DFT results

formula	space group	system	theory	result
CaMgPd2Si2	#164	uniaxial strain ε = +1% along [11-20]	HSE06	density of states within about 0.2 eV of the Fermi energy 0.317 states/eV per atom
Mn6ZnSnN2	#123	uniaxial strain ε = +2% along [100]	PBEsol+DMFT	largest persistent d-electron local moment in the paramagnet 3.202 μB; largest unscreened (instantaneous) d-shell local moment 3.438 μB